Compound, Symmetry, Theory, Result
tetragonal GaGe2MgSr, "I-4m2, #119", r²SCAN, modulus of rigidity 22.7 GPa; elastic modulus 59.5 GPa; Poisson's ratio 0.31; D_calc 4.85 g cm⁻³; B 52.9 GPa; universal anisotropy index (5G_V/GR + KV/KR − 6) 0.49
monoclinic MnO4Rb3, "C2, #5", r2SCAN+U, VBM offset between the two spin channels 1.17 eV; spin splitting between the conduction band edges 0.46 eV
hexagonal Co3Ga2Sr, "P6/mmm, #191", r²SCAN, volume-normalized absorption cross section of a small nanosphere in water (400–700 nm) 21 μm²/μm³; volume-normalized absorption cross section of a small nanosphere in water (700–1350 nm) 6.5 μm²/μm³
rhombohedral N2NaTa, "R-3m, #166", r²SCAN, VB1–VB2 splitting 0.00 eV
rhombohedral PoRb3Se3Ta, "R3m, #160", r2SCAN+rVV10, mean Bader basin volume V_Bader of Rb 30.2 Å^3; mean Bader basin volume V_Bader of Ta 17.3 Å^3; mean Bader basin volume V_Bader of Po 55.1 Å^3; mean Bader basin volume V_Bader of Se 45.0 Å^3
monoclinic FrI6U, "C2, #5", HSE, calculated Eg (direct) 1.74 eV
hexagonal Al3Pd2Sm, "P6/mmm, #191", r²SCAN, C11 195 GPa; C12 74.3 GPa; C13 77.8 GPa; C33 248 GPa; C44 67.9 GPa
hexagonal AlAu2Ca, "P63/mmc, #194", r²SCAN, heat of formation -0.70 eV/atom